{"formula": "Ga2In3As4P", "sg": "Cm", "xc": "DFT-r2SCAN", "E_f [eV atom⁻¹]": -0.4}
{"formula": "silicon ditelluride", "sg": "I-42d", "case": "under uniaxial strain of +1.6% in the [001] direction", "xc": "r2SCANh", "calculated lowest direct band-gap energy E_dir [eV]": 2.268}
{"formula": "LiRbBr2", "sg": "Immm", "case": "under uniaxial strain of +1.5% in the [100] direction", "xc": "DD-r2SCANH", "calculated lowest direct band-gap energy E_dir [eV]": 7.277}
{"formula": "B2 CoTi", "case": "+6.75% shear, axes [001] and [110]", "xc": "DFT-r2SCAN", "average DOS within approximately ±0.2 eV of the Fermi level [states/eV per atom]": 0.615, "mean Fermi velocity ⟨vF⟩ [10⁵ m/s]": 4.135, "degree of spin polarisation around EF [%]": 65.91, "maximum atom-resolved spin moment [μB]": 1.373, "strain energy per atom [meV/atom]": 17.26, "shearing stress (τ) [GPa]": 6.074}
{"formula": "IrNaF6", "sg": "R-3m", "xc": "LAK", "remark": "doubtful: it includes the strain energy of another functional's geometry", "E_f [eV atom⁻¹]": -2.1}
{"formula": "Ga3InSb4", "sg": "P-4m2", "xc": "OFR2", "cell volume per atom [A^3/atom]": 30}
{"formula": "Pt2MoW", "sg": "Pmmm", "case": "at the lattice parameters of WMoRh2", "xc": "LAK", "remark": "doubtful", "mean Fermi velocity ⟨vF⟩ [10⁵ m/s]": 3.527}
{"formula": "CuPt-ordered In2PAs", "xc": "r2SCAN+rVV10", "calculated VBM–CBM gap [eV]": 0.4}
{"formula": "Sc2Sn2Te5", "sg": "P-3m1", "xc": "rev-vdW-DF2", "E_f [eV atom⁻¹]": -0.8}
{"formula": "hexagonal gallium phosphide", "case": "+1.5% biaxial (10-10) strain at constant perpendicular cell length", "xc": "DFT-PBEsol", "remark": "doubtful", "static k value": 13, "measured": "unstrained GaP (cubic, F-43m): static permittivity 11.11"}
{"formula": "W3NbTa2C3", "sg": "P3m1", "xc": "mBEEF", "remark": "doubtful: it includes the strain energy of another functional's geometry", "E_f [eV atom⁻¹]": -0.3}
{"formula": "Na2KAsO4", "sg": "I-42m", "xc": "DFT-PBEsol", "remark": "without LO-TO splitting", "highest Γ-point phonon frequency [cm⁻¹]": 775}
{"formula": "GaAlP2", "sg": "R3m", "case": "at 3 GPa", "xc": "DFT-r2SCAN", "change in cell volume [%]": -3.083}
{"formula": "Heusler GaFe2Mn", "xc": "OFR2", "remark": "not the ground state", "net spin moment [μB per atom]": 0.5}
{"formula": "AlGaAg2O4", "sg": "P-3m1", "xc": "DFT-r2SCAN", "CBM effective mass [m_e]": 0.41}
{"formula": "In4Bi3Sb", "sg": "I4mm", "xc": "DFT-PBEsol", "ρ [g/cm^3]": 8.695, "mean distance to the closest neighbouring atom [Å]": 3.066, "a-axis lattice constant [Å]": 6.875, "unit-cell parameter c [Å]": 9.761, "mean Bi–neighbor distance (4 nearest neighbors) [Å]": 3.105, "mean Sb–neighbor distance (4 nearest neighbors) [Å]": 3.042}
{"formula": "Sn4NiPd", "sg": "P4/mmm", "case": "P = 2 GPa", "xc": "DFT-PBEsol", "calculated VBM–CBM gap [eV]": 0.0}
{"formula": "Sc2SiO5", "sg": "Cmc21", "xc": "DFT-HSE06", "lowest optical phonon frequency at Γ (imaginary shown as negative) [cm⁻¹]": 130.4}
{"formula": "In2YRbF6", "sg": "R3", "xc": "DFT-PBEsol", "remark": "doubtful", "orientationally averaged effective hole mass (harmonic average) [m_e]": 2.866}
{"formula": "NiHfSi2", "sg": "P4/nmm", "xc": "DFT-PBEsol", "incompressibility [GPa]": 150}
{"formula": "Ru2CaP2", "sg": "Fmmm", "xc": "r2SCAN-L", "cell volume per atom [A^3/atom]": 16}
{"formula": "wurtzite CdSe", "sg": "P63mc", "case": "at 1 GPa", "xc": "PBEsol on HSE06 bands + SOC", "spherically averaged electron mobility μn (300 K) [cm²/(V s)]": 724.8, "300 K electron mobility parallel to the basal plane [cm²/(V s)]": 721.5, "electron mobility (∥ c, 300 K) [cm²/(V s)]": 731.3, "directionally averaged hole mobility at 300 K [cm²/(V s)]": 41.31, "μh (⊥ c, 300 K) [cm²/(V s)]": 44.57, "μh (∥ c, 300 K) [cm²/(V s)]": 34.79, "measured": "CdSe (P63mc): electron mobility 650 cm²/(V s) (300 K, undoped), hole mobility 75 cm²/(V s) (single crystal, 298 K, drift mobility, semi-insulating, vapour-grown, transient EBC time-of-flight); CdSe (P63mc) at ambient pressure: hole mobility 50 cm²/(V s) (300 K); CdSe (hexagonal (α), P63mc) at ambient pressure: electron mobility 650 cm²/(V s)"}
{"formula": "MoTa3SiP3", "sg": "Amm2", "xc": "r2SCAN-L", "average DOS within approximately ±0.2 eV of the Fermi level [states/eV per atom]": 0.244}
{"formula": "Pd3Sc2Mg", "sg": "P4/mmm", "case": "P = 5 GPa", "xc": "DFT-r2SCAN", "remark": "without LO-TO splitting", "highest Γ-point phonon frequency [cm⁻¹]": 303}
{"formula": "Ga2Hf5C3", "sg": "R-3m", "case": "P = 4 GPa", "xc": "DFT-r2SCAN", "remark": "without LO-TO splitting", "highest Γ-point phonon frequency [cm⁻¹]": 639}
{"formula": "SnAuSb", "sg": "P3m1", "xc": "DFT-HSE06", "calculated VBM–CBM gap [eV]": 0.0}
{"formula": "Al2In2P3As", "sg": "R3m", "case": "-1.5% (0001) biaxial strain", "xc": "DFT-r2SCAN", "lowest optical phonon frequency at Γ (imaginary shown as negative) [cm⁻¹]": 40.98}
{"formula": "Mo3TiSi2C6", "sg": "P3m1", "case": "under uniaxial strain of +1.5% in the [0001] direction", "xc": "HISS+SOC", "average DOS within approximately ±0.4 eV of the Fermi level [states/eV per atom]": 0.278, "strain energy per atom [meV/atom]": 3.091, "uniaxial stress (tension positive) [GPa]": 5.356}
{"formula": "Pt3Co", "sg": "Pm-3m", "case": "+1.2% shear, axes [110] and [001]", "xc": "PET-OMat-S (machine-learned potential)", "strain energy per atom [meV/atom]": 0.679, "shearing stress (τ) [GPa]": 1.226}
{"formula": "InAlPBi", "sg": "Pmc21", "xc": "PET-OMat-S (machine-learned potential)", "remark": "without LO-TO splitting", "highest Γ-point phonon frequency [cm⁻¹]": 360}
{"formula": "GaZn2PtSr", "sg": "Imm2", "xc": "DFT-HSE06", "calculated VBM–CBM gap [eV]": 0.0}
{"formula": "AgY2O2", "sg": "I4/mmm", "xc": "DFT-HSE06", "lowest optical phonon frequency at Γ (imaginary shown as negative) [cm⁻¹]": 70.48}